formula & case & functional & remark & result \\
\hline
hydroxylated m-HfO2(-111) slab carrying 2.3 terminal OH and 2.3 bridging OH groups per square nanometre & reaction O-H* + BCl3 → O-BCl2* + HCl (first ligand exchange), simulation box cross-sectional area: 1.31 nm2 & HSE06-D3(BJ)//r²SCAN+rVV10 & - & calculated electronic gap of the thin slab model with its surface states prior to the reaction step 5.93 eV; vacuum-aligned highest occupied eigenvalue of the initial slab -7.75 eV; slab LUMO energy relative to vacuum before the reaction step -1.82 eV; calculated thin-slab band gap including surface states after the reaction and removal of any gaseous product 5.92 eV; E_HOMO − E_vac of the slab after the reaction step with any gaseous product removed -8.02 eV; lowest unoccupied energy level of the product slab with respect to vacuum, without any gaseous by-product -2.10 eV \\
Si(110) surface with each topmost Si atom bonded to one H atom & etch step (*Si)(*SiH)2SiH + H2O(g) + NH3(g) → (*Si)(*SiH)2Si(OH) + H2(g) + NH3(g) (H2O replacing H, with NH3 as the proton's relay), simulation box with 1.25 nm² in-plane area & HSE06-D3(BJ)//r²SCAN+rVV10 & its k-points omit Γ, so the gap may be too wide & calculated thin-slab bandgap (before the etch step, surface states included) 2.51 eV; pre-reaction highest occupied energy level of the slab with respect to vacuum -5.54 eV; lowest unoccupied level of the slab relative to the vacuum level before reaction -3.03 eV; calculated energy gap E_g of the thin slab with its surface states at the transition state 2.38 eV; calculated thin-slab band gap including surface states after the reaction step and removal of any gaseous product 2.50 eV; vacuum-referenced energy of the slab's highest occupied state after reaction and desorption of any volatile product -5.61 eV \\